{"formula": "TiRuTe", "sg": "F-43m", "xc": "GW (G0W0@PBE)", "calculated direct gap E_g,dir [eV]": 1.176}
{"formula": "V2AlC MAX phase", "sg": "P63/mmc", "case": "+1% biaxial strain in the (0001) plane", "xc": "PBE", "V/N [Å³/atom]": 12.2}
{"formula": "Sr2SnZrO6", "sg": "Amm2", "case": "at 2 GPa", "xc": "PBE", "remark": "doubtful", "direction-averaged hole mass m_h (harmonic mean) [m0]": 1.354}
{"formula": "Ge4SSe3", "sg": "Pm", "xc": "rev-vdW-DF2", "heat of formation [eV per atom]": -0.27}
{"formula": "2H-GeC", "case": "started as wurtzite", "xc": "SevenNet-0 (machine-learned potential)", "heat of formation [eV per atom]": 0.41}
{"formula": "GaCuBaH₆", "sg": "F4̄3m, cubic", "xc": "PET-OMat-S (machine-learned potential)", "G_Hill [GPa]": 21.04, "VRH-averaged elastic modulus E [GPa]": 55.89, "c11 [GPa]": 64.91, "c12 [GPa]": 48.72, "c44 [GPa]": 39.03}
{"formula": "Mn₄MgS₆", "sg": "R3̄, rhombohedral", "xc": "PBEsol", "magnetization M [μ_B/atom]": 0.03}
{"formula": "In2AlGaO6", "sg": "R3", "case": "-3% biaxial strain in the (0001) plane", "xc": "revPBE", "ΔE vs. the undeformed cell [meV/atom]": 25.90, "mean in-plane stress σ_∥ (positive = tensile) [GPa]": -12.65}
{"formula": "SnPb₃S₂Se₂", "sg": "Pmmm, orthorhombic", "xc": "r2SCAN", "remark": "without LO-TO splitting", "highest-frequency Γ mode without LO–TO splitting [1/cm]": 197}
{"formula": "TiMgGeO₅", "sg": "Amm2, orthorhombic", "case": "-1.2% biaxial strain in the (010) plane", "xc": "rigid-ion Morse (force field)", "V/N [Å³/atom]": 11.0}
{"formula": "TiSiC₂", "sg": "R3m, rhombohedral", "case": "+1.6% uniaxial strain along [0001]", "xc": "PBEsol", "remark": "doubtful", "electron effective mass m* [m0]": 0.79}
{"formula": "Nb2TiWO8", "sg": "Cm", "case": "-0.75% uniaxial strain along [001]", "xc": "r2SCAN", "V/N [Å³/atom]": 12.6}
{"formula": "BaSe3", "sg": "P-421m", "case": "+2.25% biaxial strain in the (001) plane, other dimensions held", "xc": "PET-OMAD-S (machine-learned potential)", "ΔE vs. the undeformed cell [meV/atom]": 7.272, "mean in-plane stress σ_∥ (positive = tensile) [GPa]": 1.822}
{"formula": "CoRu3Si8", "sg": "R-3m", "xc": "BLYP", "D(E) averaged from about 0.4 eV below to about 0.4 eV above E_F [states/eV per atom]": 0.424}
{"formula": "ZnGeO2", "sg": "P4mm", "case": "on the lattice of PtGeO2", "xc": "rev-vdW-DF2", "calculated band gap E_g [eV]": 1.10}
{"formula": "AgAlSn", "sg": "I4mm", "xc": "MACE-MPA-0 (machine-learned potential)", "remark": "without LO-TO splitting", "highest-frequency Γ mode without LO–TO splitting [1/cm]": 169}
{"formula": "TiCrCuSe₄", "sg": "Ima2, orthorhombic", "xc": "MACE-MPA-0 (machine-learned potential)", "remark": "doubtful", "lowest optical-branch frequency at the BZ center (negative for an imaginary mode) [1/cm]": 39.33}
{"formula": "SnSi₁₁", "sg": "C2, monoclinic", "xc": "GFN1-xTB (tight binding)", "remark": "without LO-TO splitting", "highest-frequency Γ mode without LO–TO splitting [1/cm]": 460}
{"formula": "rock-salt ZrN", "sg": "Fm-3m", "xc": "PBEsol", "remark": "without LO-TO splitting", "highest-frequency Γ mode without LO–TO splitting [1/cm]": 494}
{"formula": "FeNiB2", "sg": "I-4m2", "xc": "PBEsol", "D(E) averaged from about 0.4 eV below to about 0.4 eV above E_F [states/eV per atom]": 0.555, "spin polarization P close to the Fermi level [%]": -40.28, "maximum spin magnetic moment on a single atom [μB]": 0.968}
{"formula": "ReMoSe₄", "sg": "P6̄m2, hexagonal", "xc": "r2SCAN", "remark": "doubtful: it includes the strain energy of another functional's geometry", "heat of formation [eV per atom]": -0.41}
{"formula": "ZrHgO₂Se", "sg": "P4/mmm, tetragonal", "xc": "MACE-MPA-0 (machine-learned potential)", "remark": "without LO-TO splitting", "highest-frequency Γ mode without LO–TO splitting [1/cm]": 478}
{"formula": "VCuNa₂F₆", "sg": "P2₁/c, monoclinic", "xc": "r2SCAN", "magnetization M [μ_B/atom]": 0.20}
{"formula": "TiSi₂O₆", "sg": "C222, orthorhombic", "case": "at 2 GPa", "xc": "MACE-MPA-0 (machine-learned potential)", "remark": "without LO-TO splitting", "highest-frequency Γ mode without LO–TO splitting [1/cm]": 1121}